{"formula": "trigonal MnAs₂O₆", "sg": "P-31m", "xc": "HSE06", "Λ50 at 300 K (phonon BTE, HSE06) [nm]": 32.5, "4ph share of the total scattering rate of heat-carrying phonons at 300 K (HSE06 phonon BTE) [%]": 8.0}
{"formula": "monoclinic NiZnSi₂O₆", "sg": "C2/c", "xc": "HSE06", "Λ50 at 300 K (phonon BTE, HSE06) [nm]": 27.5, "4ph share of the total scattering rate of heat-carrying phonons at 300 K (HSE06 phonon BTE) [%]": 7.7}
{"formula": "inverse spinel Fe₂NiO₄", "sg": "Imma", "xc": "HSE06", "Λ50 at 300 K (phonon BTE, HSE06) [nm]": 195.0, "4ph share of the total scattering rate of heat-carrying phonons at 300 K (HSE06 phonon BTE) [%]": 4.2, "HSE06 gain in phonon thermal conductivity at 300 K on removing isotope scattering [%]": 0.85}
{"formula": "BiInO2", "sg": "P63/mmc", "xc": "HSE06", "Λ50 at 300 K (phonon BTE, HSE06) [nm]": 19.2, "4ph share of the total scattering rate of heat-carrying phonons at 300 K (HSE06 phonon BTE) [%]": 8.1}
{"formula": "monoclinic MoAlO₃", "sg": "P2₁/m", "xc": "HSE06", "Λ50 at 300 K (phonon BTE, HSE06) [nm]": 50.4, "4ph share of the total scattering rate of heat-carrying phonons at 300 K (HSE06 phonon BTE) [%]": 2.8}
{"formula": "orthorhombic VO", "sg": "Pmmn", "xc": "HSE06", "Λ50 at 300 K (phonon BTE, HSE06) [nm]": 70.1, "4ph share of the total scattering rate of heat-carrying phonons at 300 K (HSE06 phonon BTE) [%]": 6.3}
{"formula": "α-Mo₃Gd₂O₁₂", "xc": "HSE06", "Λ50 at 300 K (phonon BTE, HSE06) [nm]": 12.3, "4ph share of the total scattering rate of heat-carrying phonons at 300 K (HSE06 phonon BTE) [%]": 9.1}
{"formula": "monoclinic Cd₂AgTlSe₄", "sg": "Cm", "xc": "HSE06", "Λ50 at 300 K (phonon BTE, HSE06) [nm]": 44.6, "four-phonon contribution to the total scattering rate of heat-carrying phonons at 300 K (HSE06) [%]": 35.8}